Zr4In3 [P6/mmm] by HSE => computed band gap 0.00 eV
K4CdAs2 [R-3m], constrained to the K4CdP2 lattice by r²SCAN => computed band gap 1.10 eV
BaCaCu2Ag2 [P-3m1] by GGA-PBEsol => computed band gap 0.00 eV
CoPt2 [Immm] by DFT-LDA => computed band gap 0.00 eV